Calculated properties

rutile-structured SnO<sub>2</sub> (110) surface without adsorbates, etch step *SnBr + HBr(g) → *SnBr-Br + H (on 1 O) (HBr splitting its H-Br bond; once the site has reacted with 1 HBr), 1.29 nm² cell
functional: HSE06-D3(BJ)//r2SCAN+rVV10
remark: sensitive to the slab's thickness
calculated E<sub>gap</sub> (thin slab, incl. surface states, before reaction): 2.26 eV
position of the slab's highest filled level prior to reaction, with the vacuum level set to zero: -8.44 eV
slab conduction band minimum (CBM) including surface states, relative to vacuum, before reaction: -6.18 eV

(101)-oriented α-cristobalite SiO<sub>2</sub> with a single-silanol surface concentration of 4.9 × 10¹⁴ cm⁻², O atom (in CrHO3; bonded to Cr; one of 2 alike) of the adsorbed product of the step O-CrO2Cl* + H2O → O-CrO2(OH)* + HCl (earlier: CrO2Cl2 binds at O-H and loses Cl as HCl), coverage 0.61 per nm²
functional: r2SCAN ΔSCF on r2SCAN+rVV10 geometries
remark: not checked against measurements; the product may have lower forms; less sure, as electrons probably drifted into a level that the hole pulls down
O 1s XPS chemical shift referenced to the O atom bonded to Cr in the free CrO<sub>2</sub>Cl<sub>2</sub> molecule: -1.56 eV
final-state component ΔE<sub>final</sub> of the O 1s shift from O bonded to Cr in CrO<sub>2</sub>Cl<sub>2</sub> gas: -0.66 eV

wurtzite GaN (P63mc), Pt on Ga's site, charge +2, spin 1/2, about Cs symmetry, nucleus: Ga with 4 N at 1.93 to 2.02 Å, 3.27 Å from the atom with the most spin, mean of 2 alike
functional: DD-PBE0 on HSE06 geometries
remark: the isotropic part lacks core polarization
⁶⁹Ga isotropic hyperfine coupling: 12.2 MHz
dipolar hyperfine coupling T(⁶⁹Ga) (A∥ = A<sub>iso</sub> + 2T): 2.70 MHz

Si0.5Ge0.5(100)-(2×1), with one H on each dimer atom, etch step (*Ge)(*Si)(*SiH)GeH + HF(g) → (*Ge)(*Si)GeHF + *SiH2 (HF breaking the Ge-Si dimer bond), at the Ge that starts bonded to H at 1.54, Si at 2.40, Si at 2.46 and Ge at 2.44 Å, whose 2.46 Å bond breaks, 1.22 nm² cell
functional: transition-state theory on rev-vdW-DF2//r2SCAN+rVV10
remark: r2SCAN+rVV10 missed its lab check on barriers; one random arrangement of the alloy
log10 of the reaction rate per free site in s⁻¹ from the gas phase at 1 Torr and 25 °C: -16.3
log10 of the reaction rate per free site in s⁻¹ from the gas phase at 1 Torr and 250 °C: -7.8
log10 of the reaction rate per free site in s⁻¹ from the gas phase at 1 Torr and 600 °C: -3.1
log base 10 of the per-second reaction rate constant of the adsorbed species at 25 °C: -10.1
log base 10 of the per-second reaction rate constant of the adsorbed species at 250 °C: -0.5

transition state of the gas-phase protolysis Pt(CH3)2CpI + HI → Pt(CH3)CpI2 + CH4, singlet path, step 1 of 2
functional: ωB97X-D3(BJ)
magnitude of ν<sub>imag</sub>: 980 cm-1
bond length d_Pt–H of the additional bond between the two reacting species: 1.93 Å
MBO of the extra Pt–H bond between the two reactants: 0.15
overall charge on the first reactant's atoms by Hirshfeld (stockholder) partitioning: 0.42 e

monoclinic ZrO<sub>2</sub> (#14), Ga<sub>Zr</sub>–C<sub>O</sub> complex, charge +2, spin 1/2, on the O site with 3 Zr at a mean 2.09 Å, about C1 symmetry, nucleus: Zr with 6 O at 2.02 to 2.28 Å and 1 C at 2.68 Å, 2.68 Å from the atom with the most spin
functional: HSE
f-orbital spin population in the atom's PAW sphere: 0.001 electrons

reaction HfCp(NH)Cl3* + H* → HfCp(NH)Cl2* + HCl* on Hf/N-terminated HfN(100)
functional: RPBE//rev-vdW-DF2
remark: only an estimate, as no saddle converged; a reactant or product has no intact minimum
barrier height from the separately adsorbed reactants: 3.47 eV

hydroxylated monoclinic (-111) HfO<sub>2</sub> with surface densities of 2.3 × 10¹⁴ cm⁻² terminal OH, 2.3 × 10¹⁴ cm⁻² bridging OH and 2.3 × 10¹⁴ cm⁻² H<sub>2</sub>O, surface Hf atom (bonded to 6 O, and to O of the adsorbate; 1.9 Å below the adsorbate-free surface's top heavy atom) beside the adsorbed product of the step O-H* + AlMe2(OiPr) → O-AlMe(OiPr)* + CH4, coverage 0.76 per nm²
functional: r2SCAN on r2SCAN+rVV10 geometries
remark: the product may have lower forms
Bader charge on Hf in the ground state: 2.68 e
Hf Bader charge (core-hole state, incl. hole charge): 2.82 e